Calculated properties

We ran DFT-PBEsol on Ag3Cu in I4/mmm (on the lattice of Pd3Cu) and found that its electronic density of states near the Fermi level (within about 0.2 eV) is 0.256 states/eV per atom, its average Fermi velocity is 12.92 10⁵ m/s, its unscreened plasma energy averaged over polarisation directions is 9.277 eV, its ab-plane unscreened plasma frequency is 9.149 eV, its ωp ∥ c is 9.526 eV and its orientation-averaged ρλ product is 7.763 10⁻¹⁶ Ω m².